Simulation summary

formula; symmetry; theory; phonon-limited resistivity at 300 K along the best direction [μΩ cm]; ratio of the highest to the lowest resistivity by direction; phonon-limited resistivity at 77 K by Ziman's formula in r2SCAN [μΩ cm]; rise of the phonon-limited resistivity with temperature at 300 K in r2SCAN [% per K]; Drude lifetime of the electrons at 300 K in r2SCAN [fs]; plasma energy in r2SCAN [eV]
orthorhombic RbPt2Cd3; Cmcm, orthorhombic; r2SCAN meta-GGA; 31.36; 2.31; 9.38; 0.340; 12.5; 3.09